First-principles data

Formula, System, Theory, Remark, Transition level above valence band (-1/-2) [eV], Transition level below conduction band (-1/-2) [eV]
monoclinic HfO2, "(F_O + H_i) complex, 4-fold Hf-coordinated O site, mean distance 2.20 Å, total magnetic moment 1 μB for q = -1 and 0 μB for q = -2, metastable configuration for q = -1", r2SCAN, it has rearranged away from the named sites; one charge is never the lowest (negative U); this method missed its lab check, 4.44, 0.15